C15 SmRh2 | r2SCAN | D(E) averaged from about 0.4 eV below to about 0.4 eV above EF 1.972 states/eV per atom | spin polarization near EF 72.30 % | largest on-site spin moment 5.522 Bohr magnetons
RuPt2Ni2Al5 in #99 | WC | D(E) averaged from about 0.4 eV below to about 0.4 eV above EF 0.390 states/eV per atom
La6PSb5 in #12 | HSEsol | D(E) averaged from about 0.4 eV below to about 0.4 eV above EF 0.100 states/eV per atom
Ba3ScBi2O9 in P-3m1, Sb substituting for Bi, 1 in 4 | HSE06 | D(E) averaged from about 0.4 eV below to about 0.4 eV above EF 0.081 states/eV per atom
GaGe2Sb in #122 | r2SCAN | D(E) averaged from about 0.4 eV below to about 0.4 eV above EF 0.044 states/eV per atom
Pd12AgSn3 in #123, Bi(Sn) (site 1 of 2), 1/6 substitution | r2SCAN | D(E) averaged from about 0.4 eV below to about 0.4 eV above EF 0.624 states/eV per atom
TiRh3 in Pm-3m, Zn substituting for Rh, 1 in 24 | r2SCAN | D(E) averaged from about 0.4 eV below to about 0.4 eV above EF 0.803 states/eV per atom
YGa2Sb in P4/mmm, neutral H interstitial, 32-atom cell | r2SCAN | D(E) averaged from about 0.4 eV below to about 0.4 eV above EF 0.339 states/eV per atom
Ti3Pt2PdZnIn2 in #38, neutral Zn(Ti) (site 2 of 2), supercell size: 27 atoms | PBEsol | D(E) averaged from about 0.4 eV below to about 0.4 eV above EF 0.685 states/eV per atom
Ca3PtPd2Ni6 in C2/m | r2SCAN | D(E) averaged from about 0.4 eV below to about 0.4 eV above EF 0.743 states/eV per atom | spin polarization near EF -46.53 % | largest on-site spin moment 0.509 Bohr magnetons
NaMo6Se8 in #148 | r2SCAN | D(E) averaged from about 0.4 eV below to about 0.4 eV above EF 0.472 states/eV per atom
EuMgBi2 in #69 | HSEsol | D(E) averaged from about 0.4 eV below to about 0.4 eV above EF 0.258 states/eV per atom | spin polarization near EF 23.74 % | largest on-site spin moment 6.984 Bohr magnetons
IrNi6CuAg4 in Imm2 | r2SCAN | D(E) averaged from about 0.4 eV below to about 0.4 eV above EF 0.929 states/eV per atom | spin polarization near EF -55.12 % | largest on-site spin moment 0.860 Bohr magnetons
Sc2SbS in #59 | HSE06 | D(E) averaged from about 0.4 eV below to about 0.4 eV above EF 0.367 states/eV per atom
KScRu2O6 in #44, Bi(Ru), 1/6 substitution | PBEsol (remark: doubtful) | D(E) averaged from about 0.4 eV below to about 0.4 eV above EF 0.542 states/eV per atom | spin polarization near EF 1.64 % | M_tot per cell 4.054 Bohr magnetons | largest on-site spin moment 0.992 Bohr magnetons
CoCu2Al3 in #156 | r2SCAN+rVV10 | D(E) averaged from about 0.4 eV below to about 0.4 eV above EF 0.404 states/eV per atom | spin polarization near EF -20.56 % | largest on-site spin moment 1.036 Bohr magnetons